Simulation summary

compound & symmetry & method & result & experiment \\
\hline
GdOCl & R-3m & r2SCAN+rVV10 & density 5.82 g/cm³; energy above competing phases 44 meV/atom; cohesive energy 6.24 eV/atom & - \\
CuFeO(OH)$_2$F & P2$_1$ & r2SCAN+rVV10 & density 4.53 g/cm³; cohesive energy 4.26 eV/atom & - \\
TeO$_2$ & P2$_1$2$_1$2$_1$ & r2SCAN+D4 & density 5.75 g/cm³; energy above competing phases -60 meV/atom & TeO2 (tetragonal 422, P41212): density 5990 kg/m³ \\
MnOF & Pmn2$_1$ & r2SCAN+U & density 4.53 g/cm³; energy above competing phases 70 meV/atom; states at Fermi level 0.24 per eV per atom & - \\
francium tin bromide Fr$_3$SnBr$_5$ & P6$_3$/mcm & r2SCAN+rVV10 & density 5.38 g/cm³; energy above competing phases 48 meV/atom & - \\
Li5Fe3O8 & Cmm2 & r2SCAN+U & density 3.24 g/cm³; energy above competing phases 92 meV/atom & - \\
FeTeCl$_7$ & R3m & PBE & density 2.07 g/cm³; energy above competing phases -27 meV/atom; cohesive energy 2.66 eV/atom & - \\
MgMnS2 & Pnnm & r2SCAN+rVV10 & density 3.43 g/cm³; energy above competing phases 37 meV/atom; cohesive energy 4.22 eV/atom & - \\
VNiSb & F-43m & r2SCAN+rVV10 & density 7.70 g/cm³; energy above competing phases 55 meV/atom; cohesive energy 4.44 eV/atom; states at Fermi level 0.57 per eV per atom & - \\
fluorite-type PtSn$_2$ & Fm$\bar{3}$m & PBE & density 10.21 g/cm³; energy above competing phases -21 meV/atom; cohesive energy 4.40 eV/atom; states at Fermi level 0.35 per eV per atom & - \\
Sc(OH)$_2$Br & Cc & r2SCAN+rVV10 & density 3.20 g/cm³; energy above competing phases 34 meV/atom; cohesive energy 4.74 eV/atom & - \\
iron oxide FeO$_2$ & Pca2$_1$ & r2SCAN+U & density 5.28 g/cm³; energy above competing phases 336 meV/atom; states at Fermi level 0.18 per eV per atom & - \\
lithium cobalt manganese oxide LiCo$_2$Mn$_3$O$_8$ & Cm & r²SCAN & density 5.09 g/cm³; energy above competing phases 42 meV/atom; cohesive energy 4.95 eV/atom & - \\
BaMn2Ge2 & I4/mmm & PBE & density 6.04 g/cm³; energy above competing phases 62 meV/atom; cohesive energy 3.70 eV/atom; states at Fermi level 0.41 per eV per atom & - \\
zinc beryllium selenide ZnBeSe$_2$ & P6$_3$mc & r²SCAN & density 4.83 g/cm³; energy above competing phases 47 meV/atom; cohesive energy 3.43 eV/atom & - \\
Li3Sc6Ag5Si4 & P-62m & r²SCAN & density 4.85 g/cm³; energy above competing phases 73 meV/atom; cohesive energy 3.89 eV/atom; states at Fermi level 0.50 per eV per atom & - \\
zirconium nitride Zr$_3$N$_4$ & C2/m & PBE & density 5.08 g/cm³; energy above competing phases 37 meV/atom; cohesive energy 7.17 eV/atom & Zr3N4 (phase not stated): density 5.9 g/cm³ \\
tantalum ruthenium boride Ta$_3$RuB$_4$ & Immm & PBE & density 12.19 g/cm³; cohesive energy 7.54 eV/atom; states at Fermi level 0.34 per eV per atom & - \\
scandium rhodium boride ScRhB$_2$ & Pnma & r²SCAN & density 6.24 g/cm³; energy above competing phases 1 meV/atom; cohesive energy 6.30 eV/atom; states at Fermi level 0.10 per eV per atom & - \\
rutile NbO2 & P42/mnm & r²SCAN & density 5.87 g/cm³; energy above competing phases 51 meV/atom; cohesive energy 6.78 eV/atom; states at Fermi level 0.48 per eV per atom & density 5.9 g/cm³ (rutile type); NbO2 (tetragonal, I41/a): cohesive energy 6.9272 eV per atom (0 K) \\
titanium rhodium boride Ti$_2$Rh$_6$B & Fm$\bar{3}$m & PBE & density 9.80 g/cm³; energy above competing phases -65 meV/atom; cohesive energy 6.38 eV/atom; states at Fermi level 0.61 per eV per atom & - \\
Cu2HoSi2 & I4/mmm, No. 139 & r²SCAN & density 7.52 g/cm³; energy above competing phases -112 meV/atom; states at Fermi level 0.22 per eV per atom & - \\
bismuth iridium selenide BiIrSe & Pmn2$_1$ & r²SCAN & density 11.98 g/cm³; energy above competing phases 29 meV/atom; cohesive energy 4.27 eV/atom; states at Fermi level 0.066 per eV per atom & BiIrSe (pyrite type, P213): density 12.82 g/cm³ (298 K, ordered, X-ray density) \\
manganese gallium nitride Mn$_3$GaN & Pm$\bar{3}$m & r²SCAN & density 6.48 g/cm³; energy above competing phases -13 meV/atom; cohesive energy 3.87 eV/atom; states at Fermi level 0.52 per eV per atom & - \\